First-principles data

We ran LDA on a 5-layer stack of MoS2 in AbA BcB CbC AcA CbC stacking (stacking listed bottom to top, anions in uppercase) (remark: not checked against measurements) and found that its VBM relative to the vacuum level above is -5.451 eV and its conduction band minimum relative to the top vacuum level is -4.638 eV. We ran LDA on an antiparallel bilayer of WSi2N4 in AbBcBbA BaAcAaB stacking (stacking listed bottom to top, anions in uppercase) (remark: not checked against measurements) and found that its VBM relative to the vacuum level above is -5.292 eV and its conduction band minimum relative to the top vacuum level is -3.279 eV.